Computed values

Within r2SCAN-D4//ωB97X-D3(BJ), the gas-phase dissociation MoO(Me-amd)2 → MoO(Me-amd) + Me-amd (Me-amd: N,N'-dimethylacetamidinato) (remark: not checked against measurements) is found to have a bond dissociation energy (BDE) at 0 K of 4.36 eV.

Within HSE06 on r2SCAN+rVV10 geometries, free-standing TiO2 in the rutile structure (P42/mnm, (101) slab, thickness = 6 cation layers) (adsorbate-free) (remark: not checked against measurements; the k-mesh can miss a band edge) is found to have an IP (average of both sides) of 7.70 eV, an electron affinity E_vac − E_C (avg. of both sides) of 4.11 eV and a theoretical band-gap energy (counting any surface states) of 3.6 eV.

Within rev-vdW-DF2, an ordered monolayer of the amine C10H6F17N (R-NH2 → RNH2*, R = 1H,1H,2H,2H-perfluorodecyl) on bare m-HfO2(001) surface (packing density 3.79 molecules/nm², 1 per supercell) (remark: this kind of calculation missed its lab check; such tilts were far too large) is found to have a tilt angle of the tails relative to the surface normal of 5 degrees.

MoOCl4 [P-1, no. 2] was studied in RPBE//rev-vdW-DF2 (remark: has imaginary modes; on a k-mesh that can miss the band edges), where its theoretical band-gap energy equals 1.4 eV.